Simulation summary

According to r²SCAN, the (021) surface of AgTe5 (Cmcm, #63) has a workfunction of 4.72 eV.

According to r²SCAN, the (102) surface of Sc2CoZn (P4/mmm, #123) has a workfunction of 3.73 eV.

According to r²SCAN, the (001) surface of Ti2TaSn (Cmcm) has a workfunction of 4.40 eV.

According to r²SCAN, the (110) surface of HfCuGeAs (P4/nmm, #129) has a workfunction of 4.27 eV.

According to r²SCAN, the (210) surface of ScPdGa (Pnma) has a workfunction of 3.82 eV.

At the r²SCAN level, the (101) surface of Ta2V3C4 (C2/m) shows a workfunction of 4.18 eV.

According to r²SCAN, the (131) surface of LiAg2F4 (Fddd) has a workfunction of 6.39 eV.

According to r²SCAN, the (111) surface of Mg3AlN (Pm-3m, #221) has a workfunction of 4.18 eV.

At the r²SCAN level, the (001) surface of CeCr2Si2C (P4/mmm, #123) shows a workfunction of 2.41 eV.

At the r²SCAN level, the (111) surface of Ti4CN (P2_1/c, #14) shows a workfunction of 2.86 eV.

According to r²SCAN, the (100) surface of Ag2Au3 (P4/m) has a workfunction of 4.80 eV.

At the r²SCAN level, the (01-12) surface of MnIr2Al4 (R-3m) shows a workfunction of 4.20 eV.

At the r²SCAN level, the (101) surface of Ta5Ge3 (I4/mcm) shows a workfunction of 3.81 eV.

At the r²SCAN level, the (211) surface of YFe4Ge2 (P4_2/mnm, #136) shows a workfunction of 4.09 eV.

At the r²SCAN level, the (211) surface of β-FeB (Pnma, #62) shows a workfunction of 4.80 eV. As measured, FeB (Pnma) has a work function of 3.6 eV.

According to r²SCAN, the (110) surface of YTh2Si2 (P4/mbm) has a workfunction of 2.98 eV.